{"compound": "wurtzite GaN", "space_group": "P63mc", "system": "F on N's site next to P on N's site, charge +1, spin 1/2, about C1 symmetry, nucleus: P with 4 Ga at 2.22 to 2.25 Å, part of the defect, 2.23 Å from the atom with the most spin", "method": "hybrid DFT (HSE06)", "remark": "this charge is never the stable one; the isotropic part lacks core polarization", "isotropic component of the phosphorus-31 hyperfine tensor [MHz]": 31.8, "anisotropic part of the ³¹P hyperfine tensor, (A∥ − a_iso)/2 [MHz]": 9.33}
{"compound": "zinc blende InP", "space_group": "#216", "system": "phosphorus-on-indium antisite defect (P_In), charge +1, spin 1/2, about C3v symmetry, nucleus: P with 3 In at 2.56 to 2.57 Å and 1 P at 2.61 Å, with the most spin", "method": "PBEsol on HSE06 geometries", "remark": "its structure isn't quite that of the measured centre; the isotropic part lacks core polarization; in a test radical the isotropic part was over 25% off the all-electron value", "isotropic component of the phosphorus-31 hyperfine tensor [MHz]": 584, "anisotropic part of the ³¹P hyperfine tensor, (A∥ − a_iso)/2 [MHz]": 83.4}